According to r2SCAN+D3(BJ), NaZrPO5 in C2/c (remark: doubtful) has a hole mass (harmonic mean over directions) of 0.864 m_e. According to GAM, TiPt2In in Fm-3m has a lowest optical phonon at the zone centre (negative if imaginary) of 78.89 cm⁻¹.